crystal	space group	method	E_coh (AFQMC) [eV atom⁻¹]	fraction of the cohesive energy due to electron correlation [%]	expt.
RbOH·H2O	Cmc21	AFQMC on cohesion (with the RPA's size correction)	3.54	36	-
NaSi2N3	Cmc21	AFQMC on cohesion (with the RPA's size correction)	5.41	38	-
SbAs7	P1	AFQMC on cohesion (with the RPA's size correction)	2.89	84	-
BC2P	I-42d	AFQMC on cohesion (with the RPA's size correction)	6.29	33	-
Mg2TeO5	C2/c	AFQMC on cohesion (with the RPA's size correction)	4.55	44	-
AgTlF6	P-1	AFQMC on cohesion (with the RPA's size correction)	2.67	55	-
SrAs2O6	P-31m	AFQMC on cohesion (with the RPA's size correction)	4.70	50	-
Be4TeO7	F-43m	AFQMC on cohesion (with the RPA's size correction)	5.39	33	-
Cs3InH6	C2/m	AFQMC on cohesion (with the RPA's size correction)	2.04	34	-
Li2C2O4 (dilithium oxalate)	P21/c	AFQMC on cohesion (with the RPA's size correction)	5.39	34	-
AlCdBO4	I-4	AFQMC on cohesion (with the RPA's size correction)	5.64	30	-
γ-MgH2	Pbcn	AFQMC on cohesion (with the RPA's size correction)	2.38	25	MgH2 (P42/mnm): cohesive energy 658.3 kJ/mol (enthalpy of atomisation at 298 K)
SnAlSrH	P3m1	AFQMC on cohesion (with the RPA's size correction)	3.30	38	-
CsAgF4 (caesium tetrafluoroargentate(III))	C2/m	AFQMC on cohesion (with the RPA's size correction)	2.89	50	-
B2 rubidium fluoride	-	AFQMC on cohesion (with the RPA's size correction)	3.69	34	RbF (Fm-3m): cohesive energy 169.8 kcal/mol, or 3.682 eV per atom
cubic spinel trigermanium tetranitride	-	AFQMC on cohesion (with the RPA's size correction)	4.58	56	-
Sr2OI2	Ibam	AFQMC on cohesion (with the RPA's size correction)	4.21	31	-
Ca4SbPO	I4mm	AFQMC on cohesion (with the RPA's size correction)	4.14	36	-
Cs2As3	Fmmm	AFQMC on cohesion (with the RPA's size correction)	2.60	64	-
AlN (aluminium nitride)	-	AFQMC on cohesion (with the RPA's size correction)	5.84	34	cohesive energy 5.76 eV per atom (heats of formation)
CdAgCsH4	F-43m	AFQMC on cohesion (with the RPA's size correction)	2.01	37	-
BN	F-43m	AFQMC on cohesion (with the RPA's size correction)	6.79	30	cohesive energy 6.5 eV per atom (cubic, corrected for zero-point energy)
cristobalite-type boron orthophosphate	I-4	AFQMC on cohesion (with the RPA's size correction)	5.94	33	-
TlNaO2	R-3m	AFQMC on cohesion (with the RPA's size correction)	3.47	57	-